First-principles data

- slab model of the orthorhombic Pca21 Hf$_{0.5}$Zr$_{0.5}$O$_2$ (011) surface (free-standing, 8 cation layers), polar c axis, alternating Hf and Zr planes, 3 O adsorbed as peroxide on each surface per 37 Å² cell: r²SCAN+rVV10 (remark: not checked against measurements; the k-mesh can miss a band edge) IE (positive polar face) 6.64 eV, ionisation energy at the polarisation's negative face 7.81 eV, electron affinity χ of the positively poled surface 3.75 eV, EA (negative polar face) 4.91 eV, computed energy gap (counting any surface states) 2.9 eV
- slab model of the tetragonal ZrO$_2$ (112) surface (P42/nmc, free-standing, 8 cation layers), bare slab, Miller indices for a 3.6 × 3.6 × 5.2 Å cell: HSE06 on r²SCAN+rVV10 geometries (remark: not checked against measurements; it may have no barrier to the lower form; only metastable; the k-mesh can miss a band edge) ionisation energy I (mean of top and bottom faces) 7.05 eV, E$_{ea}$ averaged over the two sides 1.98 eV
- substrate-free film of 6 cation layers cut parallel to (10$\bar{1}$0) from a wurtzite-type GaN crystal (P63mc), 2x1 slab supercell without adsorbates: r²SCAN+rVV10 (remark: not checked against measurements; the k-mesh can miss a band edge) ionisation energy I (mean of top and bottom faces) 5.92 eV, E$_{ea}$ averaged over the two sides 3.95 eV, computed energy gap (counting any surface states) 2.0 eV
- free-standing (111) slab of monoclinic (P21/c) Hf$_{0.5}$Zr$_{0.5}$O$_2$ with 6 cation layers, Hf and Zr in alternate planes, bare, doped with 1 Ge for Hf per 49 Å² cell, dopants in the second cation layer: r²SCAN+rVV10 (remark: not checked against measurements; the k-mesh can miss a band edge) ionization energy of the surface near the dopants 7.12 eV, VBM depth below the far-side vacuum level 7.00 eV, electron affinity χ on the dopant side 3.01 eV, electron affinity E$_{ea}$ of the film face away from the dopants 2.89 eV, computed energy gap (counting any surface states) 4.1 eV
- free-standing (111) slab of monoclinic (P21/c) Hf$_{0.5}$Zr$_{0.5}$O$_2$ with 6 cation layers, alternating Hf and Zr layers, bare, 2 La and 1 V_O per 49 Å² cell with La substituted for Hf, dopants in the outermost cation layer: r²SCAN+rVV10 (remark: not checked against measurements; the k-mesh can miss a band edge) ionization energy of the surface near the dopants 6.46 eV, VBM depth below the far-side vacuum level 7.07 eV, electron affinity χ on the dopant side 2.25 eV, electron affinity E$_{ea}$ of the film face away from the dopants 2.86 eV, computed energy gap (counting any surface states) 4.2 eV
- slab model of the orthorhombic Pca21 ZrO$_2$ (100) surface (free-standing, 6 cation layers), polar axis c, 1×2 cell, bare, doped with 1 Nb for Zr and 1 N for O per 51 Å² cell, dopants in the middle layers: one-shot HSE06 on r²SCAN+rVV10 orbitals and geometries (remark: not checked against measurements; the doped film is only metastable; the k-mesh can miss a band edge) depth of the valence band maximum below the higher of the two surface vacuum levels 8.25 eV, IE (lower-E$_{vac}$ face) 8.18 eV, E$_{EA}$ on the high-vacuum-level side of the film 3.61 eV, electron affinity (E$_{vac}$ − E$_C$), lower-E$_{vac}$ surface 3.54 eV, computed energy gap (counting any surface states) 4.6 eV
- a free-standing (001) film of 4 cation layers cut from α-PbO2-type (Pbcn) SnO2, indexed on a 4.7 × 5.7 × 5.2 Å cell, bare: r²SCAN+rVV10 (remark: not checked against measurements; it may have no barrier to the lower form; only metastable; the k-mesh can miss a band edge) ionisation energy I (mean of top and bottom faces) 7.57 eV, E$_{ea}$ averaged over the two sides 6.43 eV
- substrate-free TiO$_2$ film (tetragonal rutile, P42/mnm) with (110) orientation and 6 layers of cations, dopants in the middle layers: 1 Ge for Ti in a bare 2×1 cell of 38 Å²: one-shot HSE06 on r²SCAN+rVV10 orbitals and geometries (remark: not checked against measurements; the k-mesh can miss a band edge) ionisation energy I (mean of top and bottom faces) 8.31 eV